DFT results

According to RPBE+D3, orthorhombic CsKBa$_4$As$_2$Br$_4$ (#44) has a calculated band gap of 1.33 eV.
At the PBEsol+D3 level, Pb substituting for Ga in a sheet of InGaTe2 (1 in 9) shows a calculated widest gap near the Fermi level of 0.514 eV and a calculated gap between filled and empty levels of 0.000 eV.
According to WC, MnP-type NiGe(100) (t$_{film}$ = 10.6 Å) (remark: doubtful: it includes the strain energy of another functional's geometry) has a surface energy of 2.00 J/m2.
According to HSE06@PBE, trigonal MgZn$_2$Te$_3$(11$\bar{2}$0) (#156) (t$_{film}$ = 4.4 Å) has an electron affinity of 2.72 eV.
At the PBE level, cubic BeFeNiSi(110) (#216) (t$_{film}$ = 9.5 Å) (remark: doubtful) shows a work function of 4.94 eV.
According to HSE06@PBE, tetragonal LaAlO$_3$(100) (#140) (t$_{film}$ = 5.4 Å) has an electron affinity of 1.51 eV.
According to r2SCAN, hexagonal TaNbC$_2$(11$\bar{2}$0) (#187) (t$_{film}$ = 11.0 Å) has a work function of 3.87 eV.
According to LDA, a neutral missing Cd atom (VCd) (site 1 of 2) in rhombohedral Cd$_4$Te$_3$Se (#160) (32-atom simulation cell, -3% equibiaxial strain parallel to (111)) has a mean outward shift of the defect site's first shell of neighbours of -0.345 Å and a largest shift of a host atom of 0.402 Å.
According to r2SCAN+D3(BJ), a sheet of alpha-SnO (P4/nmm) (2 layers) has a mean distance to the nearest neighbour of 2.222 Å, a height between the outermost atoms of 7.198 Å and a mean spacing of the layers of 4.861 Å.
At the PBE level, rhombohedral InCu$_3$O$_2$(0001) (#166) (t$_{film}$ = 13.1 Å) (remark: doubtful: it includes the strain energy of another functional's geometry) shows a surface energy of 0.04 J/m2.
At the PBE level, the (110) surface of TiTaAl2 (Pmmm) (9.3 Å film) (remark: doubtful: it includes the strain energy of another functional's geometry) shows a surface energy of 1.79 J/m2.
At the PBE0@PBE level, I substituting for Cl in TlCl (Fm-3m) (1 in 16) shows a calculated widest gap near the Fermi level of 3.936 eV and a calculated gap between filled and empty levels of 3.936 eV. Experimentally, undoped TlCl (CsCl structure, Pm-3m) has a band gap of 3.25 eV (4.2 K, indirect, X6+ to R6-).